DFT results

formula	symmetry	system	method	remark	result
AlB3P2As2	P3m1, #156	-	WC	-	density of states within about 0.4 eV of the Fermi level 0.149 states/eV per atom
Ga8Mg3Sr3	C2/m, #12	Vac_{Sr}⁰ defect (site 1 of 2), 28-atom cell	HSE06	-	density of states within about 0.4 eV of the Fermi level 0.265 states/eV per atom
InNbTi2	Fm-3m, #225	-	r2SCAN+rVV10	-	density of states within about 0.4 eV of the Fermi level 0.899 states/eV per atom
In8RhLa2	Cmmm, #65	Pb_{In} defect (site 1 of 3), 1 in 24	OFR2	-	density of states within about 0.4 eV of the Fermi level 0.410 states/eV per atom
AlMo4Nb2Ti	R-3m, #166	-	r2SCAN	-	density of states within about 0.4 eV of the Fermi level 0.929 states/eV per atom
Mn11Si5	Pm-3m	Al substituting for Si (site 1 of 3), 1 in 10	r2SCAN	doubtful	density of states within about 0.4 eV of the Fermi level 0.563 states/eV per atom; spin polarisation near the Fermi level 94.66 %; net spin moment of the cell 1.001 μB; largest spin moment on one atom 3.155 μB
Zr2AuAg	P4/mmm	-	r2SCAN	-	density of states within about 0.4 eV of the Fermi level 1.016 states/eV per atom
Cu4RhNb	F-43m, #216	-	OFR2	-	density of states within about 0.4 eV of the Fermi level 0.406 states/eV per atom
AlCo2RuC	P4/mmm, #123	Ge_{C} defect, 25% Ge	HSE12s	-	density of states within about 0.4 eV of the Fermi level 0.268 states/eV per atom; spin polarisation near the Fermi level 8.18 %; net spin moment of the cell 11.29 μB; largest spin moment on one atom 1.876 μB
W2Si	P-31m, #162	-	mBEEF	-	density of states within about 0.4 eV of the Fermi level 0.431 states/eV per atom
V5S4	I4/m, #87	Sn_{V} defect (7-fold site), 1 in 15	r2SCAN	-	density of states within about 0.4 eV of the Fermi level 0.663 states/eV per atom
NbMoCN	P-6m2	Sb substituting for Mo, 1 in 8	PBEsol	-	density of states within about 0.4 eV of the Fermi level 0.422 states/eV per atom